{"formula": "CH3CH2C(O)CHCHCHCHCH* + O* → CH3CH2C(O)CHCHCCHCH* + OH* on Mo(110)", "xc": "harmonic transition-state theory on r²SCAN+rVV10//rev-vdW-DF2", "remark": "the same calculation in rev-vdW-DF2 missed its lab check on barriers", "log10(k_f/s⁻¹) at 200 °C, per site at unit coverages": -2.4, "log10(k_f/s⁻¹) at 300 °C, per site at unit coverages": 0.3, "log10(k_f/s⁻¹) at 400 °C, per site at unit coverages": 2.2, "log10 of the backward rate constant in site⁻¹ s⁻¹ at 300 °C and unit coverages": 5.6}
{"formula": "Si dangling bond (backed by one Ge, one O and one Si) with added OH near the interface of HfO2/SiO2 on Si0.5Ge0.5(001) strained to Si", "case": "0.6 Å into the Si0.5Ge0.5 from interface 1, the upper (001) face of Si0.5Ge0.5 against SiO2", "xc": "HISS", "remark": "one site in one model; shallow levels aren't counted; a lower structure may be missing", "stable charge from the valence band maximum to the conduction band minimum of Si0.5Ge0.5 [e]": 0.00}
{"formula": "a-SiO2 with a low mass density", "case": "one N2 molecule, at one cell's bottleneck, in a ring of 9 Si and 9 O atoms, centred 2.59 Å from the nearest atom of the undisturbed glass, closest contact N to O 2.79 Å", "xc": "r²SCAN+rVV10", "remark": "not checked against measurements; the glass is a bond-switching model; one of the path's saddles is unconfirmed, so the barrier may be too low", "energy barrier for permeation from the gas phase to the highest saddle point on the most favourable path through the glass [eV]": -0.04, "diffusion energy barrier ΔE_diff (top of the easiest pathway through the glass, with the lowest-energy site as zero) [eV]": 0.20, "zero-point energy (ZPE) correction to the energy barrier for permeation [eV]": 0.03}
{"formula": "SiI2(ads) on the mixed Ni–Si termination of NiSi(010) (unit cell edges b < a < c)", "xc": "rev-vdW-DF2", "ΔE_ZPE upon adsorption [eV]": 0.04, "net Bader charge of the adsorbate [e]": -0.26, "adsorption-induced work function change at a coverage of one adsorbate per 1.16 nm² [eV]": -0.23, "highest harmonic wavenumber of the adsorbate [cm⁻¹]": 342}
{"formula": "alpha-Al2O3", "sg": "R-3c", "case": "interstitial O, charge -2, atom: Al with 7 O at 1.82 to 2.36 Å, 1.9 Å from the defect", "xc": "r²SCAN", "Al Bader charge q (ground state) [e]": 2.51, "defect-induced change in the Bader charge on aluminum [e]": 0.00}
{"formula": "gas-phase dissociative ionization e⁻ + PH2Me → PHMe + H⁺ + 2 e⁻", "xc": "r²SCAN-D4//ωB97X-D3(BJ)", "remark": "not checked against measurements", "thermodynamic threshold energy at 0 K [eV]": 16.88}
{"formula": "hydrogen interstitial defect in amorphous In-Ga-Zn oxide of metal composition In:Ga:Zn = 1:3:6", "case": "154-atom sample no. 5", "xc": "HISS + transition-state theory with r²SCAN prefactors", "remark": "a learned potential made the glass; the activation energy is too high, to judge by measurements; the highest saddle's energy is only estimated", "Arrhenius E_a of defect diffusivity D, charge +1, 100–400 °C [eV]": 1.48, "lg(D_0 / cm² s⁻¹), charge state +1, Arrhenius fit over 100–400 °C": -1.8}
{"formula": "initially bare Si0.5Ge0.5(100), with buckled dimers (p(2×2)), after adsorbing 4.9 F per nm²", "case": "1.23 nm² cell", "xc": "r²SCAN+rVV10", "remark": "a rebuilt layer, which a real surface needn't reach; one random arrangement of the alloy; this method missed its lab check on level shifts", "highest occupied energy level in the top half of the slab with respect to vacuum [eV]": -5.89, "conduction band edge of the slab's upper half on the absolute (vacuum) scale [eV]": -5.42}
{"formula": "amorphous AlOF", "case": "ligand transfer F* + Sn(acac)2 → acac* + SnF(acac), which hands acac to a top Al atom (originally bonded to 4 F and 2 O), 1.39 nm² cell", "xc": "HSE06-D3(BJ)//r²SCAN+rVV10", "remark": "not checked against measurements; one site of one small amorphous model; the product has a lower form; the starting site has a lower form", "overall reaction energy, separated reactants to separated products [eV]": 1.14, "desorption energy of the volatile product [eV]": 0.89}
{"formula": "pair of neutral Ca and Ru atoms in vacuum", "case": "lowest electronic state found, head-on collision, by centre-of-mass energy", "xc": "scalar-relativistic CCSD(T)", "remark": "not checked against measurements", "r_min at 1 eV [Å]": 1.794, "r_min at 3 eV [Å]": 1.649, "r_min at 10 eV [Å]": 1.464, "r_min at 30 eV [Å]": 1.265, "r_min at 100 eV [Å]": 1.018, "r_min at 300 eV [Å]": 0.803}
{"formula": "5-atom Ru cluster on clean beta-phase Mo2N(001)", "case": "unreacted with the surface", "xc": "r²SCAN+rVV10", "remark": "this method missed its lab check; the slab's magnetism may be an artefact", "energy of the heaped or upright form less the flat-lying form [eV]": 0.10}
{"formula": "phosphorus adatom on the (10-15) surface of ruthenium", "xc": "optB88-vdW//rev-vdW-DF2", "remark": "the same calculation in rev-vdW-DF2 missed its lab check", "formation energy ΔE_f with respect to gaseous PH3 and H2 [eV]": -2.83}
{"formula": "amorphous Si3N4 with 4.3 NH2 and 4.3 NH per nm²", "case": "reaction C3H7Cl2Si* + H2 → C3H8Cl2Si + H* at a full inhibitor layer of trichloro(propyl)silane (bound by Si(nPr)Cl3 + H* → SiC3H7Cl2* + HCl; 2.6 per nm²), 1.16 nm² cell", "xc": "rev-vdW-DF2//r²SCAN+rVV10", "remark": "r2SCAN+rVV10 missed its lab check on layers' densities and losses; its edge-sharing tetrahedra may be unusually reactive; one patch of a glass that a learned potential made; the slab has a lower form", "ΔE_r for forming the adsorbed products from the non-interacting reactants [eV]": 0.56, "overall reaction energy, separated reactants to separated products [eV]": 1.07, "E_des of the gaseous product [eV]": 0.51}
{"formula": "zinc-blende GaP", "sg": "F-43m", "case": "Zr on Ga's site, charge +1, no free-carrier scattering, 1e20 defects/cm³", "xc": "PBEsol (partly with r²SCAN force constants) + T-matrix and Boltzmann transport", "remark": "the same calculation in r2SCAN missed its lab check on dopants that give free carriers; the defect's scattering is probably a little low; from a small supercell, whose images affect the defect strongly", "average phonon-defect scattering rate at 0.5 THz due to force-constant changes only [ns⁻¹]": 0.054, "average phonon-defect scattering rate at 1 THz due to force-constant changes only [ns⁻¹]": 1.1, "average phonon-defect scattering rate at 1.5 THz due to force-constant changes only [ns⁻¹]": 8.5, "average phonon-defect scattering rate at 2 THz due to force-constant changes only [ns⁻¹]": 60, "average phonon-defect scattering rate at 3 THz due to force-constant changes only [ns⁻¹]": 63}
{"formula": "GaN (wurtzite), Y content 16.7% of cation sites", "case": "stress-free, one quasi-random Ga40Y8N48 cell, lowest unconstrained path found for polarization reversal in 48 formula units", "xc": "HSE06 on r²SCAN+rVV10 geometries", "calculated E_gap (at the transition state) [eV]": 2.9}
{"formula": "Ruddlesden-Popper phase Sr3Ti2O7 with 1 Ba substituted for Sr in a cell of 2 formula units", "case": "stress-free, space group Cmmm, the ideal Ruddlesden-Popper cell's axes a ≤ b, single domain at 0 K and fixed strain", "xc": "GGA-PBEsol", "remark": "the same calculation in r2SCAN+rVV10 missed its lab check", "orientationally averaged static dielectric constant": 180, "static dielectric constant ε_0 in the a direction": 255, "ε_b(0)": 255, "static permittivity ε_c": 30.2}
{"formula": "a Si dangling bond (backed by two O and one Ge) near the interface of SiO2 on Ge(001)", "case": "1.1 Å into the amorphous SiO2 from interface 2", "xc": "TASK", "remark": "one site in one model; shallow levels aren't counted", "equilibrium charge state for any Fermi level position in the Ge gap [e]": 1}
{"formula": "fluorosilicate glass (SiOF) with 7 atomic percent fluorine (model composition Si36F8O68)", "case": "one N2 molecule, at one cell's lowest site, centred 3.18 Å from the nearest atom of the undisturbed glass, closest contact N to O 3.00 Å, at rest", "xc": "r²SCAN+rVV10", "remark": "the glass is a bond-switching model", "harmonic vibrational frequency of the guest's highest mode with the glass atoms frozen [cm⁻¹]": 2500, "2nd highest guest harmonic frequency in the frozen-host approximation [cm⁻¹]": 130, "guest harm. vib. freq. (3rd highest, glass fixed) [cm⁻¹]": 90, "4th highest harmonic frequency of the guest (host atoms fixed) [cm⁻¹]": 80, "5th highest harmonic frequency of the guest (host atoms fixed) [cm⁻¹]": 70, "6th highest harmonic frequency of the guest (host atoms fixed) [cm⁻¹]": 50}
{"formula": "metathesis reaction MoO2F2 + Al(CH3)2Cl → MoO2ClF + Al(CH3)2F in the gas phase", "xc": "ωB97X-D3(BJ)", "entropy change of the reaction at 298 K and 1 bar [J/(mol K)]": 8.6, "zero-point energy correction to the reaction enthalpy [kJ/mol]": -0.2}
{"formula": "Sr-doped polar orthorhombic ZrO2 (Pca2₁) with Sr on 3.12% of cation sites and charge-compensating vacancies on 1.56% of O sites", "case": "(001) film at +1% biaxial strain, one quasi-random Zr31SrO63 cell, uniform polarization reversal with oxygen crossing the cation planes, through Pbcm", "xc": "HSE06 on r²SCAN+rVV10 geometries", "remark": "not checked against measurements", "barrier height for polarization switching [meV per formula unit]": 167.2}
{"formula": "S-site Au in free-standing 2H-MoS2 single layer", "xc": "r²SCAN+rVV10", "lowest-energy charge state for a mid-gap Fermi level [e]": 0.00}
{"formula": "(010) YF3 surface", "case": "reaction Y(NMe2)2* + F* + Ga(NMe2)3(g) → Y(NMe2)3* + GaF(NMe2)2(g) at a top Y atom (originally bonded to 8 F), 1.66 nm² cell", "xc": "r²SCAN+rVV10", "remark": "not checked against measurements; a state may be metastable", "reaction energy for uptake of the ligand [eV]": 2.66}
{"formula": "Al-doped Si3Ge (P-4m2, 2.08% of Si sites substituted, 7.5×10²⁰ cm⁻³)", "case": "ordered alloy, periodic array of neutral dopants, site beside 2 Si and 2 Ge, at the undoped r2SCAN lattice, site symmetry mm2, no spin-orbit coupling", "xc": "HSE06 on r²SCAN geometries", "remark": "this method missed its lab check; another form is close in energy, and other methods may prefer it", "optical m* for p-type carriers [m_0]": 0.350, "bare plasma energy [eV]": 1.72}
{"formula": "the reaction SiCH3* + H* → CH4* + Si* on Si-terminated Mo3Si(110)", "xc": "rev-vdW-DF2", "remark": "not checked against measurements", "reaction energy relative to isolated adsorbed species, without coadsorbate interactions [eV]": -0.10}